Co6CuRuAl4 in I4mm / PBEsol+SOC (remark: doubtful: the cell and its end members may not have kept one structure) / mixing energy relative to Co3CuAl2 and Co3RuAl2 in the P4mm structure 16.79 meV per atom